{"compound": "Zr6C3N2(110) surface", "space_group": "No. 12", "system": "14.1 Å film", "method": "DFT-r2SCAN", "work function Φ [eV]": 2.87}
{"compound": "LiMgPtSb (lithium magnesium platinum antimonide)", "space_group": "No. 216", "system": "(110) surface plane, 6.9 Å film", "method": "r2SCAN+rVV10", "work function Φ [eV]": 2.49}